compound, space group, case, method, volume [A^3/atom]
orthorhombic NbPd2, "Immm, #71", "biaxial ε∥ = +2.4%, (001) plane", r2SCAN+SOC, 16.1